DFT results

Sc2Zn3Ge3 (Pmmm) was studied in r2SCAN meta-GGA, where its reflectance trough wavelength equals 720 nm and its minimum reflectance of the dip equals 62 %. Within r2SCAN meta-GGA, Pt5Ga2Al (Pbam, No. 55) is found to have a reflectivity at 450 nm of 53 %, a reflectivity at 550 nm of 57 %, a reflectivity at 633 nm of 63 % and a reflectivity at 650 nm of 63 %. K3TlPu2S6 (C2/m, No. 12) was studied in HSE06 hybrid DFT, where its calculated band gap E_g equals 0.80 eV. Within r2SCAN+U, ZnCoF6 (R-3) is found to have a shortest Co–F distance of 1.79 Å and a shortest Zn–F distance of 2.01 Å.